When CaMgO$_{8}$S$_{2}$ (P-3m1) is calculated with MACE-MPA-0+D3(BJ) (machine-learned potential), the bulk modulus B$_{0}$ is 73 GPa.

When Nb$_{3}$S$_{6}$Sn (P6$_{3}$22) is calculated with GFN1-xTB (tight binding), the DOS near E$_{F}$ (about ±0.4 eV) is 0.801 states/eV per atom.

When VSn2 (P6422) is calculated with HSE (remark: doubtful: it includes the strain energy of another functional's geometry), the formation energy per atom is 0.09 eV/atom.

When a neutral missing La atom (14-fold site) in CoLa$_{6}$Te$_{2}$ (P31m) (27-atom cell) is calculated with GGA-PBEsol, the greatest distance moved by any host atom is 0.349 Å.

We ran r²SCAN on a Ge dopant on a Ga site in SC16 gallium arsenide (12.5% Ge) and found that its length of lattice vector a is 6.987 Å, its average nearest-neighbor distance at the 4-coordinate dopant site is 2.553 Å and its ΔV$_{atom}$/V$_{atom}$ is 0.952 %.

When AlAs$_{3}$Ga$_{3}$P (P3m1) is calculated with M06-SX, the calculated largest gap near E$_{F}$ is 1.869 eV and the calculated HOMO-LUMO gap is 1.869 eV.

When a neutral Se antisite on the S site (site 1 of 2) in SSe$_{2}$ (P1) (36-atom cell, S-rich) is calculated with LDA (remark: doubtful: it includes the strain energy of another functional's geometry), the formation energy E$_{f}$ is 0.01 eV.

We ran HSE on the (010) surface of CoAl2TeO8 (Cmmm) (9.5 Å film) and found that its electron affinity (EA) is 7.48 eV.

When a (100) thin film of AuBr$_{3}$K (about 11 Å thick (on the ordered crystal's own axes), with Cl for the outermost Br) is calculated with HISS, the ionization potential (IP) is 6.10 eV.

When an In dopant on a Mg site in Mg$_{2}$Pd$_{5}$Y (I4/mmm) (1 in 8) is calculated with r2SCAN+SOC, the DOS near E$_{F}$ (about ±0.4 eV) is 0.322 states/eV per atom.

When IrMgRuSn(1 1 0) (F-43m) (8.9 Å film) is calculated with GGA-PBEsol, the DOS near E$_{F}$ (about ±0.2 eV) is 0.797 states/eV per atom.

When a Cd dopant on a Bi site in bismuth platinate pyrochlore (1 in 8) is calculated with WC (remark: doubtful: it includes the strain energy of another functional's geometry), the substitutional energy is -0.20 eV.

We ran HSE on a Se dopant on a Zn site in monoclinic zinc tungstate (1 in 4) and found that its calculated largest gap near E$_{F}$ is 2.315 eV and its calculated HOMO-LUMO gap is 2.315 eV.

We ran GGA-PBEsol on Cu$_{2}$Ni$_{3}$Ti (Imm2) and found that its mean atomic volume is 11.7 Å^3/atom.

When Al$_{8}$CaCu$_{4}$ (I4/mmm) is calculated with HLE17, the DOS near E$_{F}$ (about ±0.4 eV) is 0.244 states/eV per atom.

We ran r²SCAN on an Y dopant on a Sr site in BaS$_{4}$SrTi (P2$_{1}$/m) (1 in 4) and found that its length of lattice vector a is 6.848 Å, its b-axis length is 6.751 Å, its unit-cell parameter c is 8.563 Å, its average nearest-neighbor distance at the 6-coordinate dopant site is 2.870 Å and its ΔV$_{atom}$/V$_{atom}$ is -1.670 %.

When Ag$_{2}$IrZn$_{5}$ (C2/m) is calculated with GGA-PBEsol, the DOS near E$_{F}$ (about ±0.4 eV) is 0.292 states/eV per atom.

We ran PBEsol+D3(BJ) on a Ga dopant on a Sb site in tetradymite-type Sb$_{2}$SeTe$_{2}$ (R-3m) (1 in 14) (remark: doubtful: it includes the strain energy of another functional's geometry) and found that its substitutional energy is -0.06 eV.

We ran GGA-PBEsol on the (100) surface of Co2Al (Cmmm) (8.0 Å film) and found that its calculated band gap is 0.00 eV.

We ran HSE on AlCdSSb(11-20) (R3m) (4.3 Å film) and found that its average nearest-neighbor distance ⟨d$_{NN}$⟩ is 2.391 Å, its height difference between the highest and lowest nuclei in the film is 2.973 Å and its minimum nearest-neighbour distance is 2.228 Å.

We ran vdW-DF-cx on CoPbSn (P4/mbm) (remark: doubtful: it includes the strain energy of another functional's geometry) and found that its formation energy per atom is 0.16 eV/atom.

We ran HSE on the (110) surface of NiCuAl2 (Fm-3m) (8.2 Å film) and found that its DOS near E$_{F}$ (about ±0.2 eV) is 0.352 states/eV per atom.

We ran HSE on MoN$_{3}$Ta$_{2}$(11-20) (P-6m2) (7.3 Å film) and found that its DOS near E$_{F}$ (about ±0.2 eV) is 0.280 states/eV per atom.

When a neutral missing Ge atom in GeNi$_{6}$Ti (P4/mmm) (32-atom cell) is calculated with HSE, the DOS near E$_{F}$ (about ±0.4 eV) is 0.523 states/eV per atom.